Computed values

tetragonal Sn₂Pb₃O₇ (space group I4/mmm, No. 139) | LAK | calculated E_g (direct) 3.162 eV
tetragonal AgK₃Cs₂O₂Te (space group P4̄m2, No. 115) | DFT-r2SCAN | electron effective mass 0.57 mₑ
Fe2Co2PtNi (space group Amm2) | revPBE | net magnetization 1.63 μB per atom
MnRu3 (space group R-3m) | DFT-PBEsol (remark: not the ground state) | DOS within ~0.2 eV of E_F 1.840 states/eV per atom | ⟨v_F⟩ 2.702 10⁵ m/s | DOS spin polarization near E_F 14.73 % | highest spin moment of any atom 3.076 μB
rhombohedral Al₂YLaO₆ (space group R32, No. 155), -2.4% equibiaxial strain in (0001) | DFT-r2SCAN (remark: doubtful) | m_h* (harmonic average over directions) 1.652 mₑ
monoclinic CoPt₂MnB₂ (space group Cm, No. 8) | DFT-PBEsol | DOS within ~0.2 eV of E_F 0.738 states/eV per atom | DOS spin polarization near E_F -25.39 %
Pb2BiTaO6 (space group Fm-3m) | PW91 | m_h* (harmonic average over directions) 0.335 mₑ
CaSnZr2O6 (space group Pmm2) | DFT-PBE | formation energy from the elements -2.81 eV/atom
W2MoSi6 (space group C222), +2% biaxial strain in the (001) plane | DFT-PBEsol | a 4.671 Å | b-axis lattice constant 8.100 Å | cell parameter along the c axis 6.517 Å | mass per unit volume 8.515 g cm⁻³ | mean nearest-neighbor separation 2.548 Å | shortest W–X distance (X in the first shell) 2.565 Å
WCr3N4 (space group P-6m2), -0.8% biaxial strain in the (11-20) plane | DFT-PBE (remark: doubtful) | DOS within ~0.2 eV of E_F 0.670 states/eV per atom | energy relative to the unstrained structure 2.836 meV/atom | half-trace of the in-plane stress tensor (compression negative) -6.355 GPa
monoclinic CuMg₇O₈ (space group P2/m, No. 10) | PET-OMat-S (machine-learned potential) | volume per atom 9.7 Å3/atom
monoclinic AlSc₃B₂N₆ (space group Cm, No. 8) | DFT-r2SCAN (remark: doubtful) | m_h* (harmonic average over directions) 1.721 mₑ
hexagonal HfSiC₂ (space group P6₃mc, No. 186) | DFT-PBEsol | compression modulus 174 GPa
cubic SnHf (space group Pm3̄m, No. 221) | DFT (LDA) | DOS within ~0.2 eV of E_F 1.316 states/eV per atom | ⟨v_F⟩ 3.728 10⁵ m/s
hexagonal In₂SeS (space group P6̄m2, No. 187), +1.5% equibiaxial strain in (0001) | r²SCAN+D4 | calculated E_g (direct) 0.657 eV
erlichmanite (osmium disulfide) | BLYP (remark: without LO-TO splitting) | top zone-centre optical mode 418 cm-1
Be3HgO4 (space group I-42m) | r²SCAN+rVV10 | formation energy from the elements -2.08 eV/atom
beta-lithium aluminate | DFT-PBEsol | min. optical phonon freq. at Γ (imag. as negative) 189.2 cm-1 | direction-averaged optical dielectric constant 2.844 | zero-frequency electronic refractive index (directional average) 1.686 [expt.: refractive index 1.615 (orthorhombic, at 589 nm, greatest principal value)]
rhombohedral PbCs₂Cl₃I₃ (space group R3m, No. 160) | SevenNet-l3i5+D3(BJ) (machine-learned potential) | volume per atom 38.5 Å3/atom
ScInN2 (space group Pmn21) | MACE-MPA-0 (machine-learned potential) | formation energy from the elements -0.80 eV/atom
TiHf₄Se₁₀, sheet | DFT-r2SCAN | a 3.735 Å | b-axis lattice constant 32.27 Å | mean nearest-neighbor separation 2.634 Å | thickness t measured between outermost atomic centres 3.152 Å | shortest Hf–X distance (X in the first shell) 2.640 Å | largest Hf–ligand distance in the first coordination shell 2.679 Å
Ti4Se3Te5 (space group Pm), on the lattice of Mo4Se3Te5 | DFT (LDA) | DOS within ~0.4 eV of E_F 0.523 states/eV per atom
SiSn (space group F-43m) | PET-OMAD-S (machine-learned potential) | volume per atom 26.9 Å3/atom
trigonal Sn₇Si (space group P3m1, No. 156), +1.5% (0001) biaxial strain, out-of-plane dimension fixed | PBE0 (remark: doubtful) | calculated bandgap 0.31 eV